PtPdNi2Ge4 (Pm) | PBE (remark: doubtful: it includes the strain energy of another functional's geometry) | E_form: -0.4 eV atom⁻¹
FeMoPPb (Pm) | r2SCAN (remark: doubtful: it includes the strain energy of another functional's geometry) | E_form: 0.1 eV atom⁻¹
CdGa2SnO6 (P-6m2) | WC (remark: doubtful: it includes the strain energy of another functional's geometry) | E_form: -1.3 eV atom⁻¹
Li8IrO6 (P6_3cm) | PBE | E_form: -1.6 eV atom⁻¹